First-principles data

| Formula | Space group | Case | Functional | Surface energy per unit area [J m-2] |
|---|---|---|---|---|
| Cu2C5NH4SCl(0 1 0) surface | Pc | terminated by Cl over Cu and Cu | DFT (r2SCAN) | 0.2 |
| Eu3Al2P4(1 0 1) surface | C2/c | terminated by Al over P | DFT (r2SCAN) | 0.7 |
| post-perovskite calcium stannate(0 1 1) surface | - | terminated by O over O and O | DFT (r2SCAN) | 1.3 |
| SrCu2(SeO3)2Cl2(1 0 1) surface | P21 | terminated by Cl over CuCl, SeO and SrO | DFT (r2SCAN) | 0.4 |